Computed values

| crystal | symmetry | system | functional | remark | result |
|---|---|---|---|---|---|
| amorphous InGaZnO4 of low density (4.75 g/cm³) | - | O atom (bonded to 2 Ga and 1 Zn; 3.93 Å from the defect) at an O vacancy holding one H (charge -1; as H on metal; the missing O was bonded to 3 In; nearest metals In at 1.6 Å, In at 1.9 Å, In at 2.1 Å, Zn at 3.0 Å and Zn at 3.3 Å) | HSE06 on r2SCAN geometries | such values missed their lab check; a learned potential made the glass; it may ionize in a larger cell; metals trap two of the electrons, and in HSE06 such forms are almost never as stable as charge +1 | C_Q(¹⁷O) 5.46 MHz |
| gas-phase formation of CoH(CO)3 and BH2CH2CHCH2 from Co(CH2CHCH2)(CO)3 and BH3 via ligand exchange | - | - | transition-state theory with Eckart tunneling on ωB97M-V//ωB97X-D3(BJ) | not checked against measurements | common logarithm of the limiting high-pressure reaction probability per collision at 100 °C -11.2; common logarithm of the limiting high-pressure reaction probability per collision at 200 °C -9.8; common logarithm of the limiting high-pressure reaction probability per collision at 300 °C -8.8; common logarithm of the limiting high-pressure reaction probability per collision at 400 °C -8.2 |
| amorphous TiO2 with 4.1 OH per 100 Å² of surface | - | tricarbonyl(trimethylenemethane)ruthenium adsorbed on a full inhibitor layer of (dimethylamino)trimethylsilane (bound by SiMe3(NMe2) + H* → SiC3H9* + C2H7N; 3.4 per nm²), less one molecule per cell,, 1.46 nm² periodic slab model | transition-state theory on optB88-vdW//r2SCAN+rVV10 | not checked against measurements; one patch of a glass that a learned potential made; with estimated vibrations | Arrhenius activation energy Ea,des for desorption of the intact molecule, T = 250 °C 0.65 eV; log10[k_des,mol (s⁻¹)] at 150 °C 9.8; log10[k_des,mol (s⁻¹)] at 250 °C 11.3; log10[k_des,mol (s⁻¹)] at 350 °C 12.3 |
| cubic yttrium oxide | - | H at an interstitial site, charge 0, spin 1/2, about C3 symmetry, nucleus: Y with 6 O at 2.27 to 2.29 Å, 4.38 Å from the atom with the most spin, mean of 3 alike | HSE06 hybrid DFT | this charge is never the stable one | net unpaired spin inside the atomic Voronoi polyhedron 0.002 electrons; spin-up minus spin-down p occupation in the atom's PAW sphere 0.002 electrons; d-orbital spin population in the atom's PAW sphere 0.001 electrons; f-orbital spin population in the atom's PAW sphere 0.001 electrons |
| O vacancy near the Al2O3/4H-SiC(0001) interface | - | 1.8 Å into the amorphous Al2O3 from interface 2, the C face, (000-1), of 4H-SiC against Al2O3, at a site bonded to 3 Al, Fermi level at the VBM of 4H-SiC, against O2 molecules | HISS | one site in one model; not converged with the cell's size; not checked against measurements | formation energy of the -2 charge state 12.69 eV |
| HF2⁻ attack on the H-rich nitride or polysilazane model cluster SiH3-NHSiH3 in water with rupture of the Si–N bond | - | 3 additional explicit water molecules, 1 M etchant, associative mechanism | r2SCAN-D4/SMD//B3LYP-D4 | this method missed its lab check; ωB97M-V's Si-N barriers are far below those from measured etch rates | Gibbs energy of activation at 25 °C taken as the largest increase from the reactants or any preceding minimum 38.8 kJ/mol; log10 of the pseudo-first-order Eyring rate constant per bond in s⁻¹ at 25 °C and 1 mol/L etchant 6.0 |
| polar Pca2₁ ZrO2 with cation-site fractions of 6.25% In and 6.25% Ta | - | zero stress, one Zr28In2Ta2O64 SQS supercell, coherent switching, oxygen moving across the cation planes, Pbcm pathway | r2SCAN+rVV10 | - | mean distance moved by the anions relative to the cations 0.699 angstrom; average dynamical charge per anion along the switching path -2.02 e |
| reaction Ru(dmbd)(CO)3(g) + 3 HCHO(g) → Ru(s) + CH3CCH(g) + 3 C2H4(g) + 3 CO2(g) | - | dmbd: 2,3-dimethylbutadiene | CCSD(T) with measured sublimation enthalpies | - | ΔH_rxn(298 K) -0.27 eV |
| amorphous GaZnO_x (Ga/Zn = 1/1) | - | Ga atom (bonded to 5 O at 1.87 to 2.09 Å), quenched structure 2, no defects | r2SCAN with semicore states | such values missed their lab check; a learned potential made the glass | ⁷¹Ga C_Q -25.9 MHz |
| amorphous Ga-Zn oxide (Ga:Zn = 1:5) | - | Zn atom (neighbours O at 1.94, 1.96 and 1.99 Å; H at 1.75 Å; nearest metal Zn at 2.77 Å; 1.75 Å from the defect) at interstitial H (charge 0; as H on metal; nearest metals Zn at 1.7 Å, Zn at 1.7 Å, Zn at 2.4 Å, Ga at 3.0 Å and Ga at 3.3 Å) | LAK on r2SCAN geometries | a learned potential made the glass; the isotropic part lacks core polarization; this form is never the stable one in HSE06 | contact hyperfine coupling to the Zn-67 nucleus -15.1 MHz; ⁶⁷Zn hyperfine coupling Axx (smallest-magnitude principal value) 0.4 MHz; principal ⁶⁷Zn hyperfine coupling constant of intermediate magnitude -18.9 MHz; ⁶⁷Zn hyperfine principal value (largest in magnitude) -26.6 MHz |
| EtSH adsorbed on bare β-Si3N4(0001) | - | non-dissociative adsorption, θ = 0.67 nm⁻² | ωB97M-V//r2SCAN+rVV10 | not checked against measurements; the surface is metastable, as it has a lower form; at best metastable, as a reacted form is lower in r2SCAN+rVV10 | adsorption energy (negative if bound) -1.93 eV |
| clean copper (111) surface | - | reaction HfCp(NMe2)3 → Hf(C5H5)(NMe2)2* + NMe2* (HfCp(NMe2)3 = (cyclopentadienyl)tris(dimethylamido)hafnium) at a full inhibitor layer of 3-hexyne (bound by hexyne → C6H9* + ½ H2; 2.7 per nm²), less one molecule per cell,, 1.48 nm² periodic slab model | r2SCAN+rVV10 | not checked against measurements; the inhibitors move aside, over an unknown barrier | energy change of reaction from isolated reactants to adsorbed products 0.46 eV |
| one Sn atom on free-standing pristine monolayer 1H-NbS2 | - | where it lands, in a periodic sheet of 48 atoms | rev-vdW-DF2 | - | φ on the metal-atom side 5.46 eV |
| Al2O3 (alumina) | - | PKA on the Al sublattice, structure: corundum, PKA coordination: 6 O, cell: 190 atoms, temperature: 0 K, recoil angle to [11-20]: ~3°, angle from head-on to a bonded neighbor: 29°, impact parameter: 0.2 Å (Al atom 4.8 Å ahead), recoil energy: 42.8 eV, one trajectory | PBEsol on r2SCAN geometries | not checked against measurements | trajectory maximum of E_pot − E_pot(perfect crystal) 26.70 eV |
| BHI2 adsorbed on Mo(321) | - | - | rev-vdW-DF2 | this method missed its lab check; some starts fell apart, so it may be short-lived | adsorption energy E_ads (negative = bound) -1.40 eV; ΔEf (vs. HI(g), BH3(g), H2(g)) -2.66 eV |
| InMe3 adsorbed on bare monoclinic HfO2(-111) | - | non-dissociative adsorption, θ = 0.76 nm⁻² | r2SCAN+rVV10 | - | energy cost of deforming the surface to its adsorbed geometry 0.39 eV; deformation energy of the adsorbate 0.60 eV; adsorbate-surface interaction energy E_int at the adsorbed geometry -2.57 eV; change in nonlocal dispersion energy on adsorption -0.46 eV |
| diamond cubic silicon | - | substitutional Al impurity next to Co at an interstitial site, charge 0, spin 1, about C3v symmetry, nucleus: Si with 3 Si at 2.35 Å, 1 Al at 2.47 Å and 1 Co at 2.70 Å, 2.7 Å from the atom with the most spin, mean of 3 alike | PBEsol on HSE06 geometries | the isotropic part lacks core polarization | Fermi-contact hyperfine coupling a for silicon-29 -19.5 MHz; anisotropic ²⁹Si hyperfine constant b (A∥ = a + 2b) -3.28 MHz |
| hydroxylated α-cristobalite SiO2(101) (4.9 OH/nm², single silanols) | - | etch step (*O)2SiF2 + CF4(g) → (*O)SiF3 + *OCF3 (CF4 breaking the Si-O back bond; once the site has reacted with 1 HF), lateral cell size: 1.63 nm² | r2SCAN+rVV10 | - | length of the new silicon–fluorine bond in the reaction product 1.56 angstrom; length of the new oxygen–carbon bond in the reaction product 1.35 angstrom |
| gas-phase reaction BBr3(thf) → BBr3 + THF | - | thf: tetrahydrofuran | a collision-limit estimate on ωB97M-V//PBE0-D3(BJ) | not checked against measurements | upper-bound log10 k(p→∞) at 200 °C, with k in s⁻¹ 9.6; upper-bound log10 k(p→∞) at 300 °C, with k in s⁻¹ 11.2; upper-bound log10 k(p→∞) at 400 °C, with k in s⁻¹ 12.3 |
| ring-closed CH2CH2CH2CHCH adsorbed on the aluminum-terminated (110) face of Al3Ti | - | - | r2SCAN+rVV10//rev-vdW-DF2 | the same calculation in rev-vdW-DF2 missed its lab check | adsorption energy E_ads (negative = bound) -0.56 eV; E_f (vs. CH4(g), H2(g)) 4.87 eV |
| Ag | Fm-3m | coherent twin boundary on (111), under 2% tensile biaxial strain in the plane | PBEsol on r2SCAN geometries | not checked against measurements | fault energy per unit area 16.0 mJ/m² |
| Co (cobalt) | P6_3/mmc | H atoms dispersed at random in the lattice interstices, 3.1 per 100 host sites, ferromagnetic initial configuration | DFT (PBEsol) | - | typical H–H nearest-neighbor distance 4.82 angstrom; typical separation of H from its nearest Co neighbour 1.76 angstrom; typical Co–Co nearest-neighbor distance 2.43 angstrom |
| cyclo[CCHCH2CH2CHCHCHCH]* → cyclo[CCHCH2CHCHCHCHCH]* + H* on Si-terminated IrSi(011) (b < a < c) | - | - | r2SCAN+rVV10//rev-vdW-DF2 | not checked against measurements | ΔE_rxn (species adsorbed separately) -0.13 eV |
| two-atom system of uncharged P and Ti in free space | - | lowest-energy state found, with respect to the isolated atoms | scalar-relativistic ωB97M-V | not checked against measurements | pair potential V(r) at r = 1 Å 70.09 eV; pair potential V(r) at r = 1.1 Å 43.71 eV; pair potential V(r) at r = 1.2 Å 27.53 eV; pair potential V(r) at r = 1.3 Å 17.46 eV; pair potential V(r) at r = 1.4 Å 10.51 eV; pair potential V(r) at r = 1.5 Å 5.658 eV |
| gas-phase reaction MoCp(allyl)(CO)2 → MoCp(allyl)(CO) + CO | - | - | a collision-limit estimate on ωB97M(2)//PBE0-D3(BJ) | not checked against measurements; a ground state's spin is unsure | upper-bound log10 k(p→∞) at 200 °C, with k in s⁻¹ -4.1; upper-bound log10 k(p→∞) at 300 °C, with k in s⁻¹ -0.2; upper-bound log10 k(p→∞) at 400 °C, with k in s⁻¹ 2.6 |
| HCOOH* on Cl-precovered Rh(111), 6.0 Cl nm⁻² | - | periodic surface cell of 1.01 square nanometres | rev-vdW-DF2 | - | q_ads (Bader) 0.02 e; adsorbate-induced work function change -0.45 eV; harmonic ν_max of the adsorbate 3029 cm-1 |
| ordered Hf0.5Zr0.5O2 | Cmmm | As-on-O substitution, Wyckoff 4g, CN = 1 (Hf) + 2 (Zr), ⟨d⟩ = 2.10 Å | DD-RSH-CAM | a further charge may be stable; this method missed its lab check | highest stable defect charge state 5 e; lowest thermodynamically stable charge state -1 e |
| Ca2Cu2Ga | Immm | r2SCAN structure, axes a < b < c | DFT (PBEsol) | - | resistivity–mean free path product for transport along a, constant-λ approximation 10.5 ×10⁻¹⁶ Ω m²; resistivity–mean free path product for transport along b, constant-λ approximation 15.4 ×10⁻¹⁶ Ω m²; c-axis ρ₀λ figure of merit in the constant-mean-free-path approximation 29.6 ×10⁻¹⁶ Ω m²; resistivity times electron mean free path (same λ for all states, from the directional mean of the conductivity) 15.5 ×10⁻¹⁶ Ω m² |
| cubic diamond (carbon) | - | substitutional Y impurity, most stable configuration of each charge state | HSE06 hybrid DFT | - | Ω_rel for q = -1 with EF at the valence-band maximum 17.2 Å3; trace of the relaxation volume tensor for q = -1, EF at the CBM 16.3 Å3; gradient of formation energy against tensile biaxial strain, (001) plane, charge -1, p-type limit (EF at VBM) -888 meV/%; slope of defect formation energy vs. tensile strain, uniaxial stress along [110], charge -1, Fermi level at the valence band edge -440 meV/% |
| Si3Ge (P-4m2) with B on 12.5% of the Ge sites (1.5×10²¹ cm⁻³) | - | ordered alloy, periodic array of neutral dopants, at the undoped r2SCAN lattice, no spin-orbit coupling | TASK on r2SCAN geometries | not checked against measurements | E_VBM − EF of the pure host at equal hole concentration with a homogeneous compensating background charge 0.478 eV |
| gas-phase dissociation AlMe3(SMe2) → AlMe3 + Me2S | - | - | ωB97M-V//ωB97X-D3(BJ) | not checked against measurements | bond dissociation energy at 0 K 0.71 eV |
| amorphous InGaO_x (In/Ga = 1/1) | - | O atom (neighbours Ga at 1.82 Å (which has 4 O), In at 2.13 Å (5 O), In at 2.34 Å (6 O); 3.25 Å from the defect) at an O vacancy holding two H (charge 0; as two H on metals; the missing O was bonded to 2 In and 1 Ga; nearest metals Ga at 1.9 Å, In at 2.1 Å, In at 2.2 Å, Ga at 3.6 Å and In at 3.7 Å) | r2SCAN meta-GGA | such values missed their lab check; a learned potential made the glass; the sign means little, as η is near 1 | C_Q(¹⁷O) -3.89 MHz; electric field gradient asymmetry parameter 0.90 |